DFT results

[r2SCAN] Ni4GdLa3 (P3m1): volume per atom = 25 Å³ per atom